Within DFT-PBEsol, MgZr<sub>3</sub>N<sub>4</sub> (space group No. 139) is found to have a B<sub>0</sub> of 243 GPa.